First-principles data

MgCd2(PO4)2 (space group P-1)
functional: HSE06
lattice thermal conductivity along a at 300 K by the Boltzmann equation in HSE06: 2.95 W/(m K)
lattice thermal conductivity along b at 300 K by the Boltzmann equation in HSE06: 3.06 W/(m K)
lattice thermal conductivity along c at 300 K by the Boltzmann equation in HSE06: 2.52 W/(m K)
free path beyond which half of the heat is carried at 300 K by the Boltzmann equation in HSE06: 23.5 nm
mean lattice thermal conductivity with one isotope of each element at 300 K by the Boltzmann equation in HSE06: 2.94 W/(m K)
share of the heat-carrying phonons' scattering that is by four-phonon collisions at 300 K by the Boltzmann equation in HSE06: 8.9 %

MgBeSe2 (space group I-42d)
functional: HSE06
lattice thermal conductivity along a at 300 K by the Boltzmann equation in HSE06: 20.04 W/(m K)
lattice thermal conductivity along b at 300 K by the Boltzmann equation in HSE06: 20.04 W/(m K)
lattice thermal conductivity along c at 300 K by the Boltzmann equation in HSE06: 17.32 W/(m K)
free path beyond which half of the heat is carried at 300 K by the Boltzmann equation in HSE06: 122.2 nm
mean lattice thermal conductivity with one isotope of each element at 300 K by the Boltzmann equation in HSE06: 21.09 W/(m K)
share of the heat-carrying phonons' scattering that is by four-phonon collisions at 300 K by the Boltzmann equation in HSE06: 7.5 %